Calculated properties

Mo(110)-(2×1) with 0.5 ML of O in threefold hollow sites, surface Mo atom (bonded to 2 O and 10 Mo, and to Cl of the adsorbate; 1.1 Å below the adsorbate-free surface's top heavy atom) beside reacted HCl (split into Cl (on Mo) and H (on Mo)), surface coverage 0.89 nm⁻² by r²SCAN+rVV10 (remark: other products may be lower) => shortest Mo-O bond distance 2.05 Å, length of the longest molybdenum–oxygen bond 2.08 Å, smallest bonded Mo–Mo distance 2.68 Å, maximum Mo–Mo bond length 3.17 Å, Mo–Cl bond length to the adsorbate 2.59 Å